| crystal | space group | case | theory | remark | result |
|---|---|---|---|---|---|
| CdInPSe | R3m, No. 160 | substitutional Sn on the In site (Sn_In), in the growth that favours it most | r²SCAN+rVV10 with HSE06 band edges | - | defect formation energy with E_F halfway between the VBM and CBM -0.15 eV |
| Ga2Al4O9 | P-3c1, No. 165 | - | DFT-r2SCAN | - | minimum aluminum–oxygen bond distance d_min 1.86 Å; minimum gallium–oxygen bond distance d_min 1.92 Å |
| Cu2CdSnTe3S | Cm, No. 8 | substitutional Nd on the Cd site (Nd_Cd), in the growth that favours it most | r²SCAN+rVV10 with HSE06 band edges | further charges may be stable | defect formation energy at the valence band maximum (q = +1) 1.63 eV; defect formation energy at the valence band maximum (q = -1) 3.25 eV |
| ilmenite TiSnO3 | - | substitutional In on the Sn site (In_Sn), in the growth that favours it most | r²SCAN+rVV10 with HSE06 band edges | further charges may be stable | defect formation energy at the valence band maximum (q = 0) 1.04 eV; defect formation energy at the valence band maximum (q = -1) 1.29 eV |
| MgGeTe2 | R-3m, No. 166 | substitutional As on the Ge site (As_Ge) | DD-RSH-CAM | - | (+/-) charge transition level above the VBM 0.27 eV; (+/-) charge transition level below the CBM 0.23 eV |
| SrAg2BiF8 | P-1, No. 2 | (012) slab, F-terminated, with F, F and F beneath | DFT-r2SCAN | - | WF 6.29 eV |
| CuHg2InS4 | Pmn2_1, No. 31 | (110) slab, CuS-terminated, with HgS beneath | DFT-r2SCAN | - | E_surf 0.23 J m⁻² |
| B2 strontium sulfide | - | (111) slab, terminated by half a plane of S, with Sr beneath, from the bulk band edges | DFT-r2SCAN | - | electron affinity χ 2.30 eV |
| YRh2 | Fd-3m | (111) surface, ending in Rh over Y and, on the other side, ending in Y over 3 Rh | DFT-r2SCAN | - | average surface formation energy 1.98 J m⁻²; mean direction-averaged surface stress (tensile positive) 3.1 N/m |
| La5O2NS4 | C2/m | Pm on La's site, site 4i at 0.08 0 0.59, in the growth that favours it most | r²SCAN with HSE06 band edges | - | defect formation energy at the valence band maximum (q = +1) -0.19 eV; defect formation energy at the valence band maximum (q = 0) 0.00 eV; defect formation energy at the valence band maximum (q = -1) 2.38 eV |
| La4Bi2S9 | Pnma, No. 62 | substitutional Pb on the Bi site (Pb_Bi), site 4c at 0.43 0.25 0.44, in the growth that favours it most | r²SCAN+rVV10 with HSE06 band edges | further charges may be stable | defect formation energy with E_F halfway between the VBM and CBM 0.40 eV |
| CuMn3Br8 | C2/m, No. 12 | - | DFT-HSE06 | - | computed E_g (1L) 1.48 eV |
| quartz (silica) | P3_221, No. 154 | As–Mg complex (As_Si–Mg_Si) | DFT-HSE06 | As_Si–Mg_Si(-3) has rearranged away from the named sites; the host may rearrange around As_Si–Mg_Si(-3); As_Si–Mg_Si(-3) may not be converged; shallow levels aren't counted | lowest stable q -3 e |
| KMo2O2Cl6 | C2/m, No. 12 | - | r²SCAN+U+rVV10 | - | minimum molybdenum–oxygen bond distance d_min 1.88 Å; minimum molybdenum–chlorine bond distance d_min 2.36 Å; minimum potassium–chlorine bond distance d_min 3.16 Å |
| Cr0.5Zr0.5N | Fm-3m, No. 225 | configurationally random alloy | DFT-r2SCAN | - | formation enthalpy -1.28 eV atom⁻¹ |
| Ca3Ga2P4 | C2/c, No. 15 | (110) slab, P-terminated, with Ga beneath, from the bulk band edges | DFT-HSE06 | - | electron affinity χ 2.39 eV |
| Cr(SO4)F | C2/c | (10-1) surface, ending in O over CrSO2F | r²SCAN+U | - | occupied surface-state energy relative to the VBM 0.35 eV; offset of the empty surface band minimum below the bulk CBM 0.52 eV; direction-averaged surface stress (tensile positive) 0.3 N/m |
| beta-Ga2O3 | C2/m | C on O's site next to Li on Ga's site | DFT-HSE06 | C_O–Li_Ga(-1) has rearranged away from the named sites | E_b for C_O[+] + Li_Ga[2-] → (C_O-Li_Ga)[-] (positive means attraction) 1.43 eV |
| magnesium oxide (MgO) | Fm-3m, No. 225 | Sc–Sc complex (Sc_Mg–Sc_Mg) | DFT-r2SCAN | - | lowest energy found at a separation of 4.21 Å relative to the nearest-neighbor pair (charge state +2) -0.10 eV |
| Ba3ThSe5S2 | Imm2, No. 44 | - | r²SCAN+rVV10 | - | formation enthalpy -1.95 eV atom⁻¹ |
| Ta2V0.5Cr0.5O6 | P42/mnm | random alloy | r²SCAN+U | - | formation enthalpy -2.97 eV atom⁻¹ |
| Ba2BiSbO6 | C2/m, No. 12 | substitutional Pb on the Bi site (Pb_Bi) | r²SCAN with HSE06 band edges | further charges may be stable | zero-phonon line for electron capture in charge state 0 1.89 eV; lattice relaxation energy for electron capture by the 0 charge state 0.62 eV; mean phonon energy E_ph for capture of an electron by the 0 charge state 68 meV; lower limit of the Huang-Rhys parameter for electron capture at q = 0 9.2; classical CC-diagram barrier to nonradiative electron trapping by a defect of charge 0 0.64 eV; vertical emission energy for radiative electron capture by the 0 state 1.26 eV |
| CuIrF6 | P-1 | (111) surface, ending in half a plane of F over 2 F and CuIr | DFT-r2SCAN | - | E_surf 0.31 J m⁻² |
| CaSnSiO5 | C2/c | (11-2) surface, ending in O over O and O | DFT-r2SCAN | - | occupied surface-state energy relative to the VBM 1.23 eV; offset of the empty surface band minimum below the bulk CBM 0.38 eV; direction-averaged surface stress (tensile positive) 1.0 N/m |